Formula & Space group & Case & Functional & Remark & Result \\
\hline
Mg4PtPdGe2 (11-20) & P-6m2, hexagonal & film thickness 8.8 Å & r²SCAN & - & ⟨d_NN⟩ 2.627 angstrom; vertical distance between the film's topmost and bottommost nuclei 6.986 angstrom; shortest nearest-neighbor distance 2.412 angstrom \\
IrRhAl6 & C2/m, monoclinic & - & r²SCAN & - & mean Ir–neighbor distance (11 nearest neighbors) 2.660 angstrom; mean Rh–neighbor distance (11 nearest neighbors) 2.655 angstrom \\
YScCS (11-20) & P63mc, hexagonal & film thickness 5.3 Å & r²SCAN & - & EA 3.0 eV \\
IrAl3 & P63/mmc, hexagonal & point defect Pd_Ir, 25% Pd-doped & r²SCAN & - & DOS within ~0.4 eV of E_F 0.220 states/eV per atom \\
MnAuZn2 (100) & I-4m2, tetragonal & film thickness 6.0 Å & HSE12s & doubtful & spin polarisation in the vicinity of the Fermi level 5.12 % \\
ZrPtGa & P63/mmc, hexagonal & point defect v_Ga^×, 36-atom supercell, elemental reference states & r²SCAN & doubtful & energy of formation 2.4 eV \\
D03 Fe3Ga & Fm-3m & Cr substituting for Fe (next to 8 Fe), 1 in 24 & GGA-PBEsol & doubtful & DOS within ~0.4 eV of E_F 1.044 states/eV per atom; spin polarisation in the vicinity of the Fermi level -21.35 %; total spin magnetic moment of the cell 41.11 Bohr magnetons; maximum local spin moment 2.452 Bohr magnetons \\
CuGaGe & F-43m & (110) surface, 6.1 Å film & HISS+SOC & - & E_vac − E_F 4.7 eV \\
In7As5Sb2 & C2/m, monoclinic & point defect S_Sb, 1 in every 4 substituted & MACE-MPA-0 (machine-learned potential) & - & substitution energy E_sub -1.1 eV \\
Li2AlGaTe4 & I-4, tetragonal & - & PET-MAD-S 1.6 (machine-learned potential) & - & formation energy per atom -0.8 eV atom⁻¹ \\
InGa2AsSb2 (100) & Imm2, orthorhombic & film thickness 8.6 Å & HISS & - & theoretical energy band gap 1.6 eV \\
La4GaSn3 & Pmm2, orthorhombic & point defect Pb_Sn (site 2 of 3), 1 in every 12 substituted & HISS & - & DOS within ~0.4 eV of E_F 0.636 states/eV per atom \\
CoPt (10-10) & P-3m1, trigonal & film thickness 6.9 Å & HSE06 & doubtful: the cells may differ in a second way, such as a distortion that only some of them made, so their differences needn't come from the stated change & E_vac − E_F 5.2 eV \\
RaI4 (100) & P-1, triclinic & film thickness 11.6 Å & r²SCAN & - & ionization potential (IP) 6.0 eV \\
MgPb4S4Se (100) & Imm2, orthorhombic & film thickness 4.1 Å & mBEEF & doubtful: it includes the strain energy of another functional's geometry & surface energy per unit area 0.2 J/m² \\
RbAuS2O8 & P-1, triclinic & - & DD-RSH-CAM & - & theoretical largest energy gap near the Fermi level 6.217 eV; theoretical gap between the highest occupied and lowest unoccupied levels 6.217 eV \\
AgHg2BSe4 & I-4, tetragonal & - & r²SCAN & doubtful: the gap is so narrow that the bands may be crossed or inverted & theoretical energy band gap 0.1 eV \\
Sn2HfF8 & C2/m, monoclinic & - & WC & doubtful: it includes the strain energy of another functional's geometry & formation energy per atom -3.0 eV atom⁻¹ \\
Cu2NiSnO4 & P2/m, monoclinic & point defect Mg_Cu (site 1 of 2), 1 in every 8 substituted & BEEF-vdW & doubtful: the moment doesn't fit the electron count, so bands are partly filled on this k-mesh & total spin magnetic moment of the cell 7.722 Bohr magnetons; maximum local spin moment 1.516 Bohr magnetons \\
InMnVF6 (11-20) & P312, trigonal & film thickness 11.0 Å & PBEsol+U & - & maximum local spin moment 4.697 Bohr magnetons \\
Rb2NiBr4Cl2 & I4/mmm, tetragonal & - & MACE-MPA-0 (machine-learned potential) & - & atomic volume 30 Å³/atom \\
Ti4MnIr & - & thin film exposing the (110) face, approximately 8 Å thick, with Pt on the outermost Ir sites & HSE06 & - & theoretical energy band gap 0.0 eV \\
MgLa2Zn & P4/mmm, tetragonal & point defect Y_La, 1 in every 16 substituted & GGA-PBEsol & - & DOS within ~0.4 eV of E_F 0.938 states/eV per atom \\
KOsOBr4 & - & Sr substituting for K in a sheet, 1 in 4 & r²SCAN & - & a 3.696 angstrom; unit-cell edge length b 7.607 angstrom; distance between the outermost atomic planes 3.615 angstrom; mean dopant-site bond length (CN = 16) 3.598 angstrom; areal strain based on area per atom -2.133 % \\
La2Ir3CoSi4 & P-4m2 & - & r²SCAN & - & a 4.087 angstrom; c-axis lattice parameter 10.36 angstrom \\
L12 Ni3Fe & Pm-3m, cubic & point defect Mo_Fe, 11.1% Mo-doped & GGA-PBEsol & - & a 3.502 angstrom; mean dopant-site bond length (CN = 12) 2.497 angstrom; relative change in mean atomic volume 1.169 % \\
Zr3Fe2Au & P4/mmm, tetragonal & - & r²SCAN & - & DOS within ~0.2 eV of E_F 0.623 states/eV per atom \\
Lu8O8H3F5 & R3m, rhombohedral & - & GGA-PBEsol & - & atomic volume 12 Å³/atom \\
TiNi5Si & P4/mmm, tetragonal & point defect Co_Ni (12-fold site), 1 in every 20 substituted & r²SCAN & - & substitution energy E_sub 0.2 eV \\
W4SiSe7 & C2/m, monoclinic & middle pair & HSE06 & doubtful: it includes the strain energy of another functional's geometry & E_int of the pair (< 0 for attraction) -0.285 eV \\
CaPd2PAs (100) & I4mm, tetragonal & film thickness 6.3 Å & GGA-PBEsol & - & E_vac − E_F 4.1 eV \\
GdP5 & P21/m & La substituting for Gd, 1 in 6 & r²SCAN & - & theoretical largest energy gap near the Fermi level 0.200 eV; theoretical gap between the highest occupied and lowest unoccupied levels 0.200 eV \\